| formula | case | theory | remark | result |
|---|---|---|---|---|
| α-cristobalite SiO$_{2}$(101) with 4.9 Q³ silanols/nm² | C atom (in C7H10HfN; bonded to H, 2 C and Hf; one of 5 alike) of the adsorbed product of the step O-Hf(C5H5)(NMe2)2* → O-Hf(C5H5)(NMeCH2)* + HNMe2 (earlier: HfCp(NMe2)3 binds at O-H and loses NMe2 as HNMe2), surface coverage 0.61 nm⁻² | r²SCAN ΔSCF on r²SCAN+rVV10 geometries | not checked against measurements; the product may have lower forms | C 1s CLS (zero at C attached to H, 2 C and Hf in gas-phase Hf(C5H5)(NMe2)3) -0.04 eV; initial-state part of the C 1s shift (relative to C bonded to H, 2 C and Hf in gaseous HfCp(NMe2)3) 0.45 eV; final-state (screening) part of the C 1s shift (relative to C bonded to H, 2 C and Hf in gaseous HfCp(NMe2)3) -0.49 eV |
| Cl-terminated Si(100)-(2×1) (one Cl per dimer atom) | C atom (in CH3; bonded to 3 H, and to Si of the surface) of reacted AlMe3 (split into C2H6AlCl (with Cl from the slab, with no bond to the surface) and CH3 (on Si)), surface coverage 0.85 nm⁻² | r²SCAN ΔSCF on r²SCAN+rVV10 geometries | not checked against measurements; other products may be lower | C 1s core-electron binding energy shift (ΔCEBE) relative to C attached to 3 H and Al in an isolated Al(CH3)3 molecule -0.05 eV; initial-state shift ΔE$_{init}$(C 1s) relative to C bonded to 3 H and Al in a free AlMe3 molecule 2.04 eV; final-state (screening) part of the C 1s shift (relative to C bonded to 3 H and Al in gaseous AlMe3) -2.09 eV |
| bare RuAl(110) | C atom (in C14H17Ru; bonded to H, 2 C and Ru, and to Ru of the surface) of reacted Ru(EtCp)2 (split into C14H17Ru (on Al and Ru) and H (on Ru)), coverage 1.00 per nm² | PBEsol ΔSCF on r²SCAN+rVV10 geometries | not checked against measurements; other products may be lower | ΔE$_{B}$(C 1s) after adding the work function Φ of the adsorbate-free surface, relative to C bound to H, 2 C and Ru in gaseous (EtCp)2Ru (1.43, 1.43 and 2.18 Å from its non-H neighbors) -0.55 eV |
| 2H-aluminum nitride | germanium incorporated on the aluminum sublattice complexed with carbon incorporated on the nitrogen sublattice, charge 0, atom: C with 1 Ge at 1.85 Å and 3 Al at 1.92 to 1.94 Å, part of the defect | HSE06 ΔSCF on r²SCAN geometries | such values missed their lab check | C 1s core-level binding energy shift relative to substitutional C on the N site in charge state -1 1.47 eV |